Task: estimate the transition-state theory on r2SCAN+rVV10 result for the reaction Ru(tmm)(CO)3 → Ru(tmm)(CO)2* + CO* (Ru(tmm)(CO)3 = tricarbonyl(trimethylenemethane)ruthenium) at a full inhibitor layer of benzenethiol (bound by PhSH → C6H5* + S* + ½ H2; 1.9 per nm²) on clean Ru(0001) surface (at a gas pressure of 10 Pa, in a 1.57 nm² simulation cell) (remark: not checked against measurements; from a constrained structure, not a true saddle; the inhibitors move aside, over an unknown barrier; the top may be a constrained point on the way into the layer; with estimated vibrations).
Answer: Arrhenius activation energy E_a with the adsorbed state as initial state, T = 250 °C 1.19 eV, log10 of the prefactor of the reaction from the adsorbed state in s⁻¹ at 250 °C 12.8, log10 of the rate constant from the adsorbed state in s⁻¹ at 250 °C 1.3, log10 of the backward rate constant (s⁻¹) at 250 °C -5.2 and log10 of the reactive uptake coefficient at 250 °C -11.2